First-principles data

a bilayer of WSSe (S-W-Se from the bottom) on WSSe (Se-W-S from the bottom) in AbA BcB stacking, at +4% biaxial strain, sites lettered from the bottom, anions in capitals by HSE06 on r2SCAN+rVV10 geometries (remark: not checked against measurements) => splitting between the two highest valence bands at K 72 meV, V_top − V_bottom (mean electrostatic potential at each layer's atoms) -67.5 mV